compound; system; theory; remark; +2/+1 trap level above the valence band edge of 4H-SiC [eV]; +2/0 trap level above the valence band edge of 4H-SiC [eV]; +1/0 trap level above the valence band edge of 4H-SiC [eV]
O vacancy near the interface of nitrided SiO2 on 4H-SiC(11-20); layer: amorphous SiO2, distance from interface 1: 3.4 Å, bonded atoms: 2 Si; TASK; "one site in one model; one charge is only metastable; the same calculation in HSE06 missed its lab check"; -0.36; -0.79; -1.21